Simulation summary

According to ωB97M-V/SMD//B3LYP-D4, the second transition state of water-phase Si-O scission in the low-k organosilicate model Si(CH3)2(OH)-OSi(OH)3 by H2PO4⁻ (3 further explicit waters, etchant at 1 mol/L, associative path; at this point: H transfer) has a Wiberg bond index (WBI) for the Si-O bond to the departing group of 0.48, an IAO charge on the central Si atom of 1.64 e and an IAO charge on the leaving O of -1.03 e.
At the DFT (PBEsol) level, the band of the O-H stretch of hydrogen-bonded OH bonded to Si (the lower in wavenumber of 2 such; one mode per cell) at the reacting site after the step O-Ru(EtCp)* + N2H4 → O-Ru(NHNH2)* + EtCpH (earlier: Ru(EtCp)(dmpd) binds at O-H and loses dmpd as Hdmpd; dmpd = 2,4-dimethylpentadienyl) on (101) surface of α-cristobalite SiO2 with 4.9 Q³ silanols/nm² (A_cell = 1.6 nm²) (remark: such values missed their lab check in r2SCAN+rVV10; the product may have lower forms) shows a harmonic normal-mode frequency of 2073 cm-1.
At the r2SCAN meta-GGA level, Pd(Si) in RuSi (Pm-3m) shows a QTAIM atomic charge q(Pd) of -0.25 e, a magnetic moment on the Pd atom of 0 μB, an Ω_rel of 3.4 Å³, a shortest Pd-Ru interatomic distance of 2.62 Å and a shortest Pd-Si interatomic distance of 2.88 Å.
At the HSE06 (partly with r2SCAN force constants) + T-matrix and Boltzmann transport level, the O vacancy in ZnInGaO4 (R3m) (ordered crystal model, O site in a 1 Ga/3 In coordination shell, defect charge q = +2, N_def = 1×10^20 cm^-3, phonon-electron scattering omitted) (remark: the same calculation in r2SCAN missed its lab check on dopants that give free carriers; the defect's scattering is probably a little low; the real, disordered material conducts heat much less well; a lower structure may have been missed; this charge state may not be the stable one) shows a lattice thermal conductivity along the c axis at 300 K of 15.5 W/m·K.
According to DD-PBE0 + transition-state theory with r2SCAN prefactors, interstitial H in amorphous In-Si-Zn-O with an In:Si:Zn atomic ratio of 3:1:2 (N = 145 atoms, sample 4) (remark: a learned potential made the glass; the activation energy is too high, to judge by measurements on In-Ga-Zn oxides) has an activation energy Ea for diffusion of the defect with charge +1 between 100 and 400 °C of 1.10 eV and a log10 of the diffusion pre-exponential factor D0 in cm²/s, charge state +1, 100 to 400 °C of -1.6.
At the rev-vdW-DF2 level, OOH on Rh(111) with 11.9 preadsorbed O atoms per nm² (lateral cell area: 1.01 nm²) (remark: this method missed its lab check on clean surfaces; the layer rearranges into a higher form than its reference, and a lower one may exist; an adsorbed state may be short-lived; a bond is so stretched that an adsorbate may be little more than its pieces; includes a transfer of charge that depends on the cell, and is probably overstated) shows an adsorption energy penalty vs. the clean surface (positive = weaker binding) of 0.86 eV.
According to HSE06 on r2SCAN geometries, a Ga atom (neighbours O at 1.86, 1.88 and 1.89 Å; H at 1.62 Å; nearest metal Zn at 2.93 Å; 1.62 Å from the defect) at an O vacancy holding two H (charge 0; as two H on metals; the missing O was bonded to 1 Ga and 3 Zn; nearest metals Ga at 1.8 Å, Zn at 2.1 Å, Zn at 2.2 Å, Zn at 3.1 Å and Zn at 3.2 Å) in amorphous Ga-Zn mixed oxide with a molar Ga-to-Zn ratio of 1:2 (remark: such values missed their lab check; a learned potential made the glass; includes a lasting rearrangement of the glass) has a ⁷¹Ga NMR quadrupolar coupling parameter C_Q of 11.9 MHz and a quadrupole asymmetry parameter η of 0.54.
At the HSE06 on r2SCAN+rVV10 geometries level, Ce:ZrO2 in the antipolar Pbca phase, 12.5 cation% Ce (epitaxial constraint: polar phase (111), biaxial strain -2%, orientation of lowest energy for this phase, 1 SQS, Zr28Ce4O64) (remark: not checked against measurements) shows a calculated Eg (counting any defect levels) of 4.07 eV.
According to r2SCAN meta-GGA, an O atom (bonded to 3 Ga and 1 Zn; 2.67 Å from the defect) at an O vacancy with one H 3.9 Å away (charge -1; as H on metal; the missing O was bonded to 1 Ga and 3 Zn; the metals nearest to the vacant site are Ga at 1.6 Å, Zn at 1.6 Å, Ga at 2.0 Å, Ga at 3.2 Å and Ga at 3.3 Å) in In-Ga-Zn oxide (amorphous, 1:3:2 metal atomic ratio) (remark: not checked against measurements; a learned potential made the glass; it may ionize in a larger cell; metals trap two of the electrons, and in HSE06 such forms are almost never as stable as charge +1; without the cell's charged background, about 0.2 eV higher per unit of positive charge; with the core hole its sign may differ) has an initial-state O 1s core-level shift (CLS) from the mean O binding energy in the defect-free film of 0.61 eV and an initial-state O 1s core-level binding energy shift relative to the same atom in the defect-free structure of -0.23 eV.
At the r2SCAN meta-GGA level, an O atom (bonded to 1 In, 1 Ga and 1 Zn; to 1 In, 1 Ga and 2 Zn without the defect; 2.70 Å from the defect) at an O vacancy (charge 0; the missing O was bonded to 1 In, 1 Ga and 1 Zn; nearest metals Ga at 1.7 Å, Zn at 1.8 Å, Zn at 2.6 Å, In at 2.9 Å and Ga at 3.7 Å) in In-Ga-Zn oxide (amorphous, 2:1:2 metal atomic ratio) (remark: not checked against measurements; a learned potential made the glass; with the core hole its sign may differ) shows an initial-state O 1s core-level shift (CLS) from the mean O binding energy in the defect-free film of -0.12 eV and an initial-state O 1s core-level binding energy shift relative to the same atom in the defect-free structure of 0.10 eV.
According to r2SCAN meta-GGA, the Sn-doped (20-21)[1-210] symmetric tilt GB in hcp Ru (solute swapped for a Ru atom 1.2 Å from the plane of the boundary, one per 0.72 nm² of boundary area) (remark: this method missed its lab check) has an E_seg relative to a substitutional site in bulk Ru (negative if bound) of -0.24 eV.
At the r2SCAN on r2SCAN+rVV10 geometries level, a C atom (in C4H10AlO; bonded to 3 H and C; one of 2 alike) of the adsorbed product of the step AlMe2(OiPr) → AlMe(OiPr)* + Me* on pristine wurtzite ZnO(10-10) (coverage = 0.75/nm2) (remark: the product may have lower forms) shows an initial-state Bader charge of C (no core hole) of -0.01 e, an atoms-in-molecules (AIM) charge on C with the core vacancy present and its charge counted of -1.11 e, an increase in the adsorbate's Bader electron population with the core hole (an overestimate of the charge transfer) of 0.14 and a peak-to-peak variation of the initial-state carbon 1s shift among like atoms of 0.19 eV.
According to HSE06 (partly with r2SCAN force constants) + T-matrix and Boltzmann transport, P(i) in beta-SiC (q = +1, n_def = 1 × 10²⁰ cm⁻³, no scattering by free carriers) (remark: the same calculation in r2SCAN missed its lab check on dopants that give free carriers; the defect's scattering is probably a little low; may not be converged in the phonon mesh; from a small supercell, whose images affect the defect strongly) has a κ_lat(200 K) of 266 W/m·K, a κ_lat(400 K) of 154 W/m·K and a κ_lat(600 K) of 113 W/m·K.
According to ωB97X-D3(BJ), gaseous W(CH3S)Br4 has a dipole moment of 2.55 D.
According to HISS, C(N) in sinoite (Si2N2O) (spin state with total moment 0 μB for defect charge +1 and 1 μB for defect charge 0) has a configuration-coordinate difference ΔQ between the q = +1 and q = 0 equilibrium geometries of 1.22 amu^½ Å and a largest shift in atomic position between the relaxed +1 and 0 charge states of 0.15 Å.
At the DD-r2SCAN level, Mo(In)–Zn(In) in c-In2O3 (lowest formation energy configuration for each q) (remark: not checked against measurements) shows a double donor level (+/2+) above Ev of 2.25 eV, a d(ET − EV)/dp, +2/+1 level of -10 meV/GPa and a linear pressure coefficient of E_CBM − ε(+2/+1) of 46 meV/GPa.
According to r2SCAN meta-GGA, Li on Zr's site in amorphous Ru50Zr50 (mean over sites) (remark: this method missed its lab check; a learned potential made the glass; some hops end in hardly any well; only 1 site gave a value; sites were chosen for an easy hop of the host's atom) has a vacancy-hop activation energy relative to Zr self-diffusion (migration barrier difference minus binding energy) of -0.11 eV.
At the DFT (PBEsol) level, Sb substituting for Si at the coincidence interface of tetragonal MoSi2(110) with N-terminated wurtzite AlN(000-1) (areal solute density 1/0.71 nm⁻², commensurate 4:9 surface cells, θ = 0.1°, ε(AlN) = -2.8%, -3.1%) (remark: the same calculation in r2SCAN missed its lab check; an idealized interface, with no sites tried inside the AlN; may depend strongly on the coverage; the conductor would break within itself first; the fracture surfaces are metastable) shows a Rice-Wang change in work of separation per solute atom, solute on the MoSi2 fracture surface (negative if embrittling) of -1.96 eV.
According to HISS, an O vacancy near the interface of SiO2 on Si-strained Si0.75Ge0.25(001) (5.7 Å into the amorphous SiO2 from interface 1, total charge +1, reaction: Si-H-Si → Si-Si + H on a nearby anion) (remark: one path at one site in one model; the products have a lower arrangement; not checked against measurements) has an activation energy of the reverse reaction of 1.59 eV and an energy difference between final and initial states, E_f − Ei of 1.17 eV.
According to LAK on r2SCAN geometries, a Ga atom (bonded to 5 O at 1.86 to 2.02 Å) (the 2nd highest in coupling of 3 such) in amorphous In-Ga oxide (In:Ga = 1:5) (defect-free, quenched sample 7) (remark: such values missed their lab check; a learned potential made the glass) has a ⁷¹Ga NMR quadrupolar coupling parameter C_Q of 10.8 MHz.
At the DFT (PBEsol) level, the band of the wag of NH2 bonded to Si (mixed with the bend of NH bonded to Hf and Si; motion of the slab's own bonds; the lower in wavenumber of 2 such; one mode per cell) at the reacting site after the step N-H* + HfCl4 → N-HfCl3* + HCl on β-Si3N4(10-10) (NH2: 4.5 nm⁻², NH: 4.5 nm⁻²) (A_cell = 1.3 nm²) (remark: not checked against measurements; the product may have lower forms; rough, from few k-points) shows an absolute IR intensity A per cell (E ∥ surface, both directions summed) of 48 km/mol.
At the r2SCAN ΔSCF on r2SCAN+rVV10 geometries level, an O atom (bonded to N, and to Mo of the surface) of intact adsorbed Co(CO)3(NO) on clean Mo(110) (coverage = 0.89/nm2) (remark: its lab check passed, but had no case like this) shows an EB(O 1s) (EF = 0, calibrated to one experimental line) of 530.52 eV.
According to HSE06 ΔSCF on r2SCAN geometries, Mg(Ti)–Nb(Ti) in tetragonal SrTiO3 (I4/mcm) (charge -1, atom: Nb with 6 O at 1.90 to 2.01 Å, part of the defect) (remark: such values missed their lab check, which had only other elements) has a Nb 3d binding energy minus that of niobium substituting for titanium in charge state +1 of -0.10 eV.
According to LAK + Landauer transport, B at the Σ5 (310)[001] symmetric tilt grain boundary in bcc W (interstitial, 3.15 solute atoms per nm²) (remark: the same calculation in r2SCAN missed its lab check on pure metals' clean boundaries; the solute changed the boundary's structure; may not be converged) has a ΔRA relative to the clean boundary of 0.42 fΩ m², an ASR (area-specific resistance) of 1.71 fΩ m², a R̄ of 56.7 % and a Landauer–Büttiker conductance per unit area of 0.3316 ×10¹⁵ S/m².